Calculated properties

formula  space group  functional  result
La3PtIn3Ge2  P-62m, #189  DFT (r2SCAN)  interband ε2 (0.5 eV) 26; interband ε2 (0.75 eV) 16; interband ε2 (1 eV) 23; interband ε2 (1.25 eV) 30; interband ε2 (1.5 eV) 28; interband ε2 (2 eV) 26
LaPd3Zn9  C2/m, #12  DFT (r2SCAN)  colour CIELAB (L*) 83; colour CIELAB (a*) 0.00; colour CIELAB (b*) 6; colour CIELAB (C*) 6
CsRbAt2O6  Pm, #6  DFT (r2SCAN)  electrons per atom (filled shells, Cs 5p) 6.0; band centre from the valence band top (filled shells, Cs 5p) -6.44 eV; electrons per atom (filled shells, Rb 4p) 6.0; band centre from the valence band top (filled shells, Rb 4p) -9.15 eV; electrons per atom (filled shells, At 6p) 2.0; band centre from the valence band top (filled shells, At 6p) -4.92 eV
Li6NiBr8  Fm-3m, #225  r2SCAN+U  formation energy -1.52 eV per atom
Rb4As2S5  Cm  r2SCAN+rVV10  electron mass (along b) 0.79 m_e; electron mass (at 19° from [101]) 0.86 m_e; electron mass (at 9° from [10−1]) 2.6 m_e
Cu5SnGe  P4/mmm  DFT (r2SCAN)  volume 14.3 Å³ per atom
MgCoSnO4  Imma  r2SCAN+U  shear modulus 65.5 GPa; Young's modulus 172 GPa; Poisson ratio 0.31; density 5.40 g/cm³; hydrostatic bulk modulus 152 GPa; universal anisotropy index 0.60
In2PaTaO8  Cmmm, #65  DFT (r2SCAN)  volume 13.2 Å³ per atom
CrMnAl2  P4mm, #99  DFT (r2SCAN)  quadrupole coupling size (Mn) 2.75 MHz; highest NQR line (Mn) 0.824 MHz
C20H16Cd2N10O16  P-1, #2  DFT (r2SCAN)  r2SCAN gap without the coupling 2.28 eV
KTiVCl6  C2/c, #15  hybrid DFT (HSE06)  calculated least direct gap 2.33 eV
Ba2RhAg  P21/m, #11  DFT (r2SCAN)  bulk modulus 29 GPa
La3Co2In3  P-62m, #189  DFT (r2SCAN)  states at the Fermi level 0.49 per eV per atom
Ba2Ag3ZnIn4  P-4m2, #115  DFT (r2SCAN)  volume 26.7 Å³ per atom
Ga2Al2GeO8  C2/m, #12  DFT (r2SCAN)  hole mass (at 13° from the normal to the ab plane) 2.9 m_e; hole mass (along b) 4.2 m_e; hole mass (at 13° from a) 11 m_e
Ni3Sn4  C2/m, #12  DFT (r2SCAN)  nearest neighbours (Ni–Sn) 2.53 Å